SiHI2 on the Si-terminated (110) surface of Mo3Si precovered with 4.4 Cl/nm² (surface cell area 1.35 nm²) was studied in rev-vdW-DF2 (remark: the layer rearranges into a higher form than its reference, and a lower one may exist), where its d(I_ads–Mo_surf), shortest equals 2.92 Å, its d(Si_ads–Mo_surf), shortest equals 2.47 Å, its maximum I–Si bond distance in the adsorbate equals 2.67 Å and its adsorbate Si–H bond length equals 1.50 Å.